Computed values

When Ag2CO3 (P21/m) is measured, the band gap is 2.5 eV (monoclinic). We ran DD-r2SCANH with spin-orbit coupling on monoclinic Ag2CO3 and found that its computed energy gap is 2.77 eV.
When the (11-20) face of Pt5Er (P6/mmm, hexagonal) is calculated with DFT-r2SCAN, the workfunction is 5.04 eV.
When Al4InAgSe8 (C2, monoclinic) is calculated with DFT-r2SCAN, the V/N is 25.8 Å³ per atom.
We ran DFT-r2SCAN on orthorhombic Nb2Bi2CaO9 and found that its V/N is 13.4 Å³ per atom.
When ScCu3O6 (P-3m1, trigonal) is calculated with DFT-r2SCAN, the shear modulus μ is 46 GPa and the Young's modulus E is 124 GPa.
We ran DFT-r2SCAN on the (0001) face of Al2Ga2Co3 (R-3m, rhombohedral) and found that its γ_surf is 1.53 J/m2.
When LiBi4Cu3W8O32 (P-1) is calculated with DFT-HSE06, the V/N is 13.4 Å³ per atom.
We ran HSE06 with spin-orbit coupling on ScBiS3 (R3c, rhombohedral) and found that its computed energy gap is 1.63 eV.
We ran DFT-r2SCAN on a neutral Ir monovacancy (V_Ir) in Ir2Mo (Cmcm, orthorhombic) and found that its vacancy-induced Δμ_tot is 0.00 μ_B.
We ran DFT-r2SCAN on aurivilliusite (Hg2OI) and found that its formation energy is -0.36 eV atom⁻¹.
We ran r2SCAN+rVV10 on the (111) face of BiAlB2O6 (C2, monoclinic) and found that its γ_surf is 1.02 J/m2.
When the (010) face of Ta2Sn2O7 (Cmc21, orthorhombic) is calculated with HSE06, as a correction to r2SCAN, the HSE06 electron affinity is 3.91 eV and the ionization energy of the lowest-energy surface (HSE06) is 6.74 eV.